{"compound": "reaction RhCp(CO)2* + O* → RhCp(CO)* + CO2* on Rh(100)", "method": "harmonic transition-state theory on RPBE//rev-vdW-DF2", "remark": "a ligand is bound by another atom than usual; an adsorbate's ring lies on the surface, and has nearly left its metal; only an estimate, as no saddle converged", "log10 of the backward rate constant in s⁻¹ (300 °C, per site at unit coverages)": 8.1}
{"compound": "surface reaction SiH₃F_ads → SiH₃_ads + F_ads on NiSi(010) terminated by both Ni and Si atoms (axis convention b < a < c)", "method": "harmonic transition-state theory on r2SCAN+rVV10//rev-vdW-DF2", "remark": "the same calculation in rev-vdW-DF2 missed its lab check on barriers; a pose with a barely broken bond is lower", "log10 of the backward rate constant in s⁻¹ (300 °C, per site at unit coverages)": 2.1}